Within r2SCAN+rVV10, Tl3BaBr5 in P212121 is found to have a ΔH_f of -1.48 eV atom⁻¹.